Calculated properties

With HSEsol, we obtain for a (010)-oriented surface of TaAgRb₂S₄ in Fddd, no. 70 (t_film = 10.1 Å) (remark: doubtful: it includes the strain energy of another functional's geometry) a surface energy of 0.21 J/m2.
Calculations on a (10-10)-oriented surface of LISe in R-3m, no. 166 (t_film = 11.2 Å) with PET-OMAD-S (machine-learned potential) yield a surface energy of 0.82 J/m2.
Calculations on a (001)-oriented surface of PtMg₂Sr in Cmcm, no. 63 (t_film = 8.1 Å) with r2SCAN yield a surface energy of 0.75 J/m2.
With r2SCAN, we obtain for a (110)-oriented surface of VCo in Pm-3m, no. 221 (t_film = 10.1 Å) (remark: doubtful) a surface energy of 2.81 J/m2.
Calculations on the (100) surface of LaAg4Al2 in I4/mmm (7.0 Å film) with MACE-MPA-0 (machine-learned potential) yield a surface energy of 0.87 J/m2.
Calculations on a (11-20)-oriented surface of Ni₂PdPt in R3m, no. 160 (t_film = 6.7 Å) with PBEsol yield a surface energy of 2.18 J/m2.
Calculations on a (101)-oriented surface of Zn₂Cu₄Y in I4/mmm, no. 139 (t_film = 7.8 Å) with r2SCAN+SOC (remark: doubtful: it includes the strain energy of another functional's geometry) yield a surface energy of 1.59 J/m2.
With PBEsol, we obtain for a (100)-oriented surface of UBaTe₄ in C2/m, no. 12 (t_film = 18.4 Å) a surface energy of 0.42 J/m2.
Calculations on a (110)-oriented surface of GaAgAuSc in F-43m, no. 216 (t_film = 9.2 Å) with r2SCAN+SOC (remark: doubtful: it includes the strain energy of another functional's geometry) yield a surface energy of 1.04 J/m2.
Calculations on a (010)-oriented surface of Cu₃Co₃Ta₂ in Cm, no. 8 (t_film = 5.4 Å) with EAM (force field) yield a surface energy of 2.04 J/m2.
Calculations on a (11-20)-oriented surface of AlPtCaSr in R3m, no. 160 (t_film = 10.8 Å) with PBEsol yield a surface energy of 0.79 J/m2.
Calculations on a (110)-oriented surface of Ni₂PtCo₃Fe₄ in P4mm, no. 99 (t_film = 8.0 Å) with r2SCAN yield a surface energy of 2.25 J/m2.
With LDA, we obtain for a (10-10)-oriented surface of lithium hexafluoroantimonate(V) in R-3, no. 148 (t_film = 4.5 Å) (remark: doubtful: it includes the strain energy of another functional's geometry) a surface energy of 1.53 J/m2.
Calculations on the (11-20) surface of Sc4InC2S in P-6m2 (8.4 Å film) with HSE06 (remark: doubtful: it includes the strain energy of another functional's geometry) yield a surface energy of 1.65 J/m2.
With HSE06, we obtain for a (100)-oriented surface of PdRhBaSb₂ in P4/nmm, no. 129 (t_film = 7.0 Å) (remark: doubtful: it includes the strain energy of another functional's geometry) a surface energy of 0.78 J/m2.
With PBEsol, we obtain for a (100)-oriented surface of Ni₂MgCa₂ in Immm, no. 71 (t_film = 10.3 Å) a surface energy of 1.03 J/m2.